Crystal & Space group & System & Theory & Remark & Isotropic ¹⁷O HFCC [MHz] & b(¹⁷O) in A∥ = a + 2b [MHz] \\
\hline
monoclinic hafnium oxide & - & point defect Co_Hf, charge -2, spin 3/2, about C1 symmetry, nucleus: O with 2 Hf at 1.98 to 2.00 Å and 1 Co at 2.16 Å, 2.16 Å from the atom with the most spin & r2SCAN on HSE06 geometries & in a test radical the isotropic part was over 25% off the all-electron value & -11.6 & -3.09 \\
quartz (silica) & P3221 & nearest-neighbor Zr_Si–O_i pair, charge +2, spin 1, about C1 symmetry, nucleus: O with 2 Si at 1.62 Å, 2.85 Å from the atom with the most spin & r2SCAN on HSE06 geometries & in a test radical the isotropic part was over 25% off the all-electron value & -3.06 & -1.50 \\